formula; system; functional; remark; ΔE_seg (bulk Ru substitutional reference, negative = exothermic segregation) [eV]
tantalum impurity at the (10-12)[1-210] symmetric tilt boundary in hexagonal close-packed ruthenium; substituting for Ru 1.9 Å from the boundary plane, one solute atom per 0.69 nm²; r²SCAN; this method missed its lab check; -0.07